Crystal; Space group; Theory; n(E ⊥ c) at 589 nm; RI at 589 nm (along c)
rubidium lanthanum uranium selenide Rb₄La₃USe₈; R3̄m; r2SCAN+rVV10 shifted to the HSE06 gap; 2.16; 2.15